Calculated properties

DD-PBE0 on HSE06 geometries predicts that a tin–copper defect pair (Sn_Si–Cu_i) in α-quartz silica (space group P3_221) (charge 0, spin 1/2, about C1 symmetry, nucleus: Cu with 3 O at 1.97 to 2.05 Å, part of the defect, 3.0 Å from the atom with the most spin) (remark: not checked against measurements; this charge is never the stable one) has a quadrupole coupling eQVzz/h of ⁶³Cu of -66.8 MHz.
r2SCAN gives amorphous gallium tin zinc oxide (Ga:Sn:Zn = 1:2:4 in atomic ratio) with interstitial hydrogen (q = -1, d(H–Zn) = 1.70 Å, d(H–Sn) = 1.79 Å, d_min(H···O) = 2.38 Å) (remark: a learned potential made the glass; this method's wavenumbers just missed their lab check) a highest harmonic wavenumber of H of 1839 cm-1 and a Bader charge of H of -0.45 e.